DFT results

| Formula | Symmetry | System | Method | Remark | Result |
|---|---|---|---|---|---|
| alpha-quartz SiO2 | P3221 | P on Si's site next to a vacancy of O, net spin 1 μB at charge 0 and 0 μB at charge -1, in a metastable form at charge -1 | DD-r2SCAN | such values missed their lab check | vertical emission energy if radiative (electron capture at charge 0) 0.91 eV; vertical photoionization energy (electron release from charge -1) 3.92 eV; vertical emission energy if radiative (hole capture at charge -1) 6.66 eV; vertical photoionization energy (hole release from charge 0) 9.67 eV |
| low-density a-InGaZnO4 model with ρ = 5.53 g·cm⁻³ | - | O atom (bonded to 1 In and 2 Ga; 3.08 Å from the defect) at an O vacancy holding two H (charge +2; as one H on metal and a hydroxyl; the missing O was bonded to 1 Ga and 2 Zn; nearest metals Ga at 2.1 Å, Zn at 2.2 Å, Zn at 2.5 Å, Zn at 3.3 Å and Ga at 3.9 Å) | HSE06 on r2SCAN geometries | such values missed their lab check; a learned potential made the glass | quadrupole coupling C_Q of ¹⁷O 5.76 MHz |